Simulation summary

orthorhombic AgNO2 [#44], +2.4% uniaxial strain along [100]
functional: PET-MAD-S 1.6+D3(BJ) (machine-learned potential)
remark: without LO-TO splitting
highest optical phonon frequency at Γ: 1292 cm-1

cubic Ni2AgSn [#225]
functional: DFT-PBE
remark: without LO-TO splitting
highest optical phonon frequency at Γ: 194 cm-1

rhombohedral KSbS2 [#166]
functional: DFT (LDA)
remark: without LO-TO splitting
highest optical phonon frequency at Γ: 260 cm-1

tetragonal FePd3 [#123]
functional: DFT-PBEsol
remark: not the ground state; without LO-TO splitting
highest optical phonon frequency at Γ: 261 cm-1